monoclinic Ga2AlLi3O6 (C2/m) | revPBE | calculated electronic band gap 4.14 eV
orthorhombic NiCo4Fe3 (Amm2) | DFT (PBEsol) | ΔE_f 0.06 eV atom⁻¹